Calculated properties

## Be2 Ni1 O10 Si2 Yb2 (space group P2_1/c, No. 14)
r²SCAN+U results
m_e* (DOS): 22 m_e
N_c at 300 K: 2.6e+21 per cm³
E(next same-spin CB) − E(lowest CB): 0.00 eV
separation between the spin-up and spin-down conduction band minima: 3.43 eV
effective mass (holes): 9.5 m_e
effective hole mass for density of states calculations: 5.6 m_e

## B2 Mg1 O6 Sr2 (space group R-3m, No. 166)
r2SCAN results
m_e* (DOS): 0.55 m_e
N_c at 300 K: 1e+19 per cm³
energy offset of the second conduction band from the first: 0.65 eV
effective mass (holes): 1.3 m_e
effective hole mass for density of states calculations: 1.6 m_e
effective density of states for holes at T = 300 K: 5e+19 per cm³

## Ac1 Bi2 Cs1 Li2 (space group P-3m1, No. 164)
r²SCAN+rVV10 results
m_e* (DOS): 1.6 m_e
N_c at 300 K: 4.9e+19 per cm³
energy offset of the second conduction band from the first: 0.65 eV
effective mass (holes): 0.41 m_e
effective hole mass for density of states calculations: 0.86 m_e
effective density of states for holes at T = 300 K: 2e+19 per cm³

## Ca3Hf3WN8 (space group R-3m)
r2SCAN results
m_e* (DOS): 0.37 m_e
N_c at 300 K: 5.7e+18 per cm³
energy offset of the second conduction band from the first: 0.46 eV
effective mass (holes): 0.55 m_e
effective hole mass for density of states calculations: 1.0 m_e
effective density of states for holes at T = 300 K: 2.7e+19 per cm³

## Be1 Hg3 Se4 (space group I-42m, No. 121)
r²SCAN+rVV10 results
m_e* (DOS): 0.043 m_e
N_c at 300 K: 2.3e+17 per cm³
energy offset of the second conduction band from the first: 2.13 eV
effective mass (holes): 0.57 m_e
effective hole mass for density of states calculations: 1.1 m_e
effective density of states for holes at T = 300 K: 2.7e+19 per cm³

## Cd2 O7 Rb2 Si2 (space group P-31m, No. 162)
r2SCAN results
m_e* (DOS): 0.40 m_e
N_c at 300 K: 6.4e+18 per cm³
energy offset of the second conduction band from the first: 3.78 eV
effective mass (holes): 2.2 m_e
effective hole mass for density of states calculations: 3.7 m_e
effective density of states for holes at T = 300 K: 1.8e+20 per cm³

## C13H14N6O2 (space group P-1, No. 2)
r²SCAN+rVV10 results
m_e* (DOS): 4.7 m_e
N_c at 300 K: 2.5e+20 per cm³
energy offset of the second conduction band from the first: 0.08 eV
effective mass (holes): 11 m_e
effective hole mass for density of states calculations: 8.6 m_e
effective density of states for holes at T = 300 K: 6.4e+20 per cm³

## Br4 I2 K2 Re1 (space group C2/m, No. 12)
r²SCAN+rVV10 results
m_e* (DOS): 4.0 m_e
N_c at 300 K: 2e+20 per cm³
E(next same-spin CB) − E(lowest CB): 0.01 eV
effective mass (holes): 2.3 m_e
effective hole mass for density of states calculations: 3.4 m_e
effective density of states for holes at T = 300 K: 1.6e+20 per cm³

## Cs3 F7 Hf1 (space group Cm, No. 8)
r2SCAN results
m_e* (DOS): 0.51 m_e
N_c at 300 K: 9.1e+18 per cm³
energy offset of the second conduction band from the first: 1.01 eV
effective hole mass for density of states calculations: 24 m_e
effective density of states for holes at T = 300 K: 3e+21 per cm³
energy separation between the two highest valence bands: 0.45 eV

## Ag1 Cu1 O4 Pb1 (space group Imma, No. 74)
r2SCAN results
m_e* (DOS): 4.4 m_e
N_c at 300 K: 2.3e+20 per cm³
energy offset of the second conduction band from the first: 0.00 eV
effective mass (holes): 1.6 m_e
effective hole mass for density of states calculations: 3.3 m_e
effective density of states for holes at T = 300 K: 1.5e+20 per cm³

## C12H18Cl2N2PdS (space group P-1, No. 2)
r²SCAN+rVV10 results
m_e* (DOS): 9.7 m_e
N_c at 300 K: 7.6e+20 per cm³
energy offset of the second conduction band from the first: 0.01 eV
effective mass (holes): 6.7 m_e
effective hole mass for density of states calculations: 5.7 m_e
effective density of states for holes at T = 300 K: 3.4e+20 per cm³

## I8 Na6 Sn1 (space group Fm-3m, No. 225)
r²SCAN+rVV10 results
m_e* (DOS): 1.4 m_e
N_c at 300 K: 4e+19 per cm³
energy offset of the second conduction band from the first: 0.60 eV
effective mass (holes): 1.7 m_e
effective hole mass for density of states calculations: 6.5 m_e
effective density of states for holes at T = 300 K: 4.1e+20 per cm³